Formula; Space group; Functional; Elastic modulus c44 [GPa]; Elastic modulus c55 [GPa]; Elastic modulus c66 [GPa]
BaYSi2; Cmcm, #63; r2SCAN; 30.8; 54.4; 37.5
Nd3Cu4Ge4; Immm; r2SCAN; 36.4; 68.4; 78.5